Calculated properties

[WC] Cu6Al intermetallic in R-3m, no. 166, (10-11) slab, thickness t = 11.2 Å (remark: doubtful: it includes the strain energy of another functional's geometry): surface energy per unit area = 1.77 J/m^2
[DFT (PBEsol)] barium titanium nickel arsenide (BaTiNiAs2) in I-4m2, no. 119, (100) slab, thickness t = 12.0 Å (remark: doubtful): surface energy per unit area = 1.25 J/m^2